DFT results

With SevenNet-0 (machine-learned potential), we obtain for NbCo<sub>2</sub>Pt (P4/mmm) an incompressibility of 196 GPa.